Computed values

1. single gas-phase pair of neutral Li and Se atoms, lowest electronic state found, spin-unrestricted: scalar-relativistic r2SCAN net number of unpaired spins (0.1 Å apart) 1, net number of unpaired spins (0.125 Å apart) 1, net number of unpaired spins (0.15 Å apart) 1, net number of unpaired spins (0.2 Å apart) 1, net number of unpaired spins (0.25 Å apart) 1, net number of unpaired spins (0.3 Å apart) 1
2. single gas-phase pair of neutral Tc and Ir atoms, lowest electronic state found, spin-unrestricted: scalar-relativistic PBE0 (remark: unlike r2SCAN's) net number of unpaired spins (0.35 Å apart) 2, net number of unpaired spins (0.45 Å apart) 4
3. single gas-phase pair of neutral B and Ne atoms, lowest electronic state found, spin-unrestricted: scalar-relativistic r2SCAN net number of unpaired spins (0.25 Å apart) 3, net number of unpaired spins (0.3 Å apart) 3, net number of unpaired spins (0.35 Å apart) 3, net number of unpaired spins (0.4 Å apart) 1, net number of unpaired spins (0.45 Å apart) 1, net number of unpaired spins (0.5 Å apart) 1
4. an isolated pair of neutral Ru and Sb atoms, lowest electronic state found, spin-unrestricted: scalar-relativistic r2SCAN net number of unpaired spins (0.35 Å apart) 1, net number of unpaired spins (0.4 Å apart) 3, net number of unpaired spins (0.45 Å apart) 3, net number of unpaired spins (0.5 Å apart) 5, net number of unpaired spins (0.6 Å apart) 3, net number of unpaired spins (0.7 Å apart) 1
5. single gas-phase pair of neutral Kr and Sr atoms, lowest electronic state found, spin-unrestricted: scalar-relativistic r2SCAN net number of unpaired spins (0.7 Å apart) 0.00, net number of unpaired spins (0.8 Å apart) 0.00, net number of unpaired spins (0.9 Å apart) 0.00, net number of unpaired spins (1 Å apart) 2, net number of unpaired spins (1.1 Å apart) 2, net number of unpaired spins (1.2 Å apart) 4
6. single gas-phase pair of neutral F and Ti atoms, lowest electronic state found, spin-unrestricted: scalar-relativistic r2SCAN net number of unpaired spins (0.4 Å apart) 1, net number of unpaired spins (0.45 Å apart) 1, net number of unpaired spins (0.5 Å apart) 3, net number of unpaired spins (0.6 Å apart) 3, net number of unpaired spins (0.7 Å apart) 3, net number of unpaired spins (0.8 Å apart) 3
7. single gas-phase pair of neutral Ru and Hg atoms, lowest electronic state found, spin-unrestricted: scalar-relativistic PBE0 (remark: unlike r2SCAN's) net number of unpaired spins (1.5 Å apart) 0.00, net number of unpaired spins (1.6 Å apart) 0.00, net number of unpaired spins (2.2 Å apart) 2
8. single gas-phase pair of neutral F and La atoms, lowest electronic state found, spin-unrestricted: scalar-relativistic LDA (remark: unlike r2SCAN's) net number of unpaired spins (0.45 Å apart) 2, net number of unpaired spins (1 Å apart) 0.00, net number of unpaired spins (1.1 Å apart) 0.00
9. single gas-phase pair of neutral Ag and Hf atoms, lowest electronic state found, spin-unrestricted: scalar-relativistic MP2 (remark: unlike r2SCAN's) net number of unpaired spins (1.8 Å apart) 1, net number of unpaired spins (2 Å apart) 1, net number of unpaired spins (2.2 Å apart) 1
10. single gas-phase pair of neutral Al and Sb atoms, lowest electronic state found, spin-unrestricted: scalar-relativistic r2SCAN net number of unpaired spins (0.2 Å apart) 0.00, net number of unpaired spins (0.25 Å apart) 0.00, net number of unpaired spins (0.3 Å apart) 2, net number of unpaired spins (0.35 Å apart) 2, net number of unpaired spins (0.45 Å apart) 2, net number of unpaired spins (0.5 Å apart) 2
11. single gas-phase pair of neutral Be and Bi atoms, lowest electronic state found, spin-unrestricted: scalar-relativistic r2SCAN net number of unpaired spins (1.6 Å apart) 1, net number of unpaired spins (1.8 Å apart) 1, net number of unpaired spins (2 Å apart) 1, net number of unpaired spins (2.2 Å apart) 3
12. single gas-phase pair of neutral Zr and Mo atoms, lowest electronic state found, spin-unrestricted: scalar-relativistic r2SCAN net number of unpaired spins (0.3 Å apart) 0.00, net number of unpaired spins (0.35 Å apart) 2, net number of unpaired spins (0.6 Å apart) 0.00, net number of unpaired spins (0.7 Å apart) 0.00, net number of unpaired spins (0.8 Å apart) 0.00, net number of unpaired spins (0.9 Å apart) 0.00
13. single gas-phase pair of neutral Co and Se atoms, lowest electronic state found, spin-unrestricted: scalar-relativistic MP2 (remark: unlike r2SCAN's) net number of unpaired spins (1 Å apart) 1, net number of unpaired spins (1.5 Å apart) 1, net number of unpaired spins (1.6 Å apart) 1
14. single gas-phase pair of neutral Se and Ru atoms, lowest electronic state found, spin-unrestricted: scalar-relativistic r2SCAN (remark: spin-contaminated, so the true ground state's may differ) net number of unpaired spins (0.3 Å apart) 2
15. single gas-phase pair of neutral Tc and Pd atoms, lowest electronic state found, spin-unrestricted: scalar-relativistic CCSD(T) (remark: unlike r2SCAN's) net number of unpaired spins (0.7 Å apart) 5, net number of unpaired spins (0.8 Å apart) 5, net number of unpaired spins (1.6 Å apart) 1
16. single gas-phase pair of neutral Sr and Cd atoms, lowest electronic state found, spin-unrestricted: scalar-relativistic r2SCAN net number of unpaired spins (2.4 Å apart) 2, net number of unpaired spins (2.6 Å apart) 2, net number of unpaired spins (2.8 Å apart) 0.00, net number of unpaired spins (3 Å apart) 0.00, net number of unpaired spins (3.25 Å apart) 0.00, net number of unpaired spins (3.5 Å apart) 0.00